DFT results

| compound | symmetry | theory | density [g/cm³] | energy above competing phases [meV/atom] | cohesive energy [eV/atom] | states at Fermi level [per eV per atom] |
|---|---|---|---|---|---|---|
| Zr5Al3C2 | I4/mmm | r2SCAN meta-GGA | 5.32 | 205 | 5.98 | 0.37 |